compound  symmetry  method  remark  direction-averaged hole mass mh (harmonic mean) [m₀]
Cd8Zn4SeS7Te4  P1  r²SCAN  doubtful  0.365
Ba4ZnCd3O4Se4  Pm  PBE  -  0.407
AuAsP2Se7  C2  PBE+D3(BJ)  doubtful  0.748
InAlO3  R3m  PBE  doubtful  1.536